SrPd3O6 (space group Cmmm) by DFT (r2SCAN) → bulk modulus K 178 GPa
GaAlN2 (space group I-42d) by DFT (r2SCAN) → Ga-site V_zz 0.54 ×10²¹ V/m², EFG asymmetry (Ga) 0.00, magnitude of the Ga quadrupole coupling constant 2.22 MHz, maximum gallium nuclear quadrupole resonance (NQR) frequency 1.11 MHz, Al-site V_zz -0.21 ×10²¹ V/m², EFG asymmetry (Al) 0.00
SrMg11Al (space group #12) by DFT (r2SCAN) → bulk modulus K 38 GPa
MgMnV2O6 (space group #15) by r2SCAN+U → energy above hull (E_hull) 67 meV per atom, density ρ 3.99 g/cm3